Simulation summary

Formula; Space group; Case; Method; Phonon frequency below which 50% of the heat is carried [cm⁻¹]; Phonon frequency below which 90% of the heat is carried [cm⁻¹]
orthorhombic BaYCuS3; Cmcm; T = 300 K; r2SCAN; 55; 143
monoclinic Fe2TiO5; C2/c; T = 600 K; r2SCAN+U; 82; 282
monoclinic Bi5CuS8; C2; T = 300 K; r2SCAN; 27; 92
monoclinic Sc3AsTe3; P21/m; T = 300 K; r2SCAN+rVV10; 45; 107
rhombohedral Ni2MnGeO6; R3; T = 600 K; r2SCAN+U; 96; 237
monoclinic LaAg2O4; C2/c; T = 300 K; r2SCAN; 55; 124
trigonal LaYO2(CN2); P3m1; T = 300 K; r2SCAN; 80; 154
trigonal In2TeO6; P321; T = 600 K; r2SCAN; 53; 125
α-CoV2O6; C2/m; at 300 K; r2SCAN+U; 93; 519
monoclinic CoMn2SiO4; Cm; T = 600 K; r2SCAN+U; 56; 172
rhombohedral TiNb3O6; R-3; T = 600 K; r2SCAN+U; 64; 128
monoclinic LiAlAs2O7; C2; T = 300 K; r2SCAN; 78; 243
Co2Al9; P21/c; at 300 K; r2SCAN; 78; 184
příbramite (CuSbSe2); Pnma; at 300 K; r2SCAN+rVV10; 29; 62
orthorhombic Ga2O3; Pbcn; T = 600 K; r2SCAN; 90; 273
InGeSe; R-3m; at 600 K; r2SCAN+rVV10; 46; 96
monoclinic PdSe2; P21/c; T = 600 K; r2SCAN+rVV10; 45; 159
Mg14CoMnO16; P4/mmm; at 300 K; r2SCAN+U; 93; 313
half-Heusler NbCoGe; -; T = 600 K; r2SCAN; 139; 222
orthorhombic MgFeGaO4; Imma; T = 600 K; r2SCAN+U; 74; 156
tetragonal CuIn2PSe2; I-4m2; T = 300 K; r2SCAN+rVV10; 29; 74
AgGaSiSe4; I-4; at 300 K; r2SCAN+rVV10; 25; 74
Ho2Te4O11; C2/c; at 600 K; r2SCAN; 41; 172
trigonal ordered LiBa0.5Ca0.5P; P-3m1; T = 300 K; r2SCAN; 41; 204
monoclinic BiScSe3; P21/m; T = 600 K; r2SCAN+rVV10; 27; 113
tetragonal Mg6MnVO8; P4/mmm; T = 300 K; r2SCAN+U; 97; 296
monoclinic MgBeS2; Cm; T = 300 K; r2SCAN; 87; 211
tetragonal CaYbH2Cl2; P4mm; T = 300 K; r2SCAN; 55; 180
SrZnO2; R-3m; at 600 K; r2SCAN; 58; 132
tetragonal LiNdTiO4; P4/nmm; T = 600 K; r2SCAN; 82; 417
monoclinic K2Mg3Cl8; C2/m; T = 300 K; r2SCAN+rVV10; 41; 127
orthorhombic Mo2C; Pbcn; T = 600 K; r2SCAN; 110; 222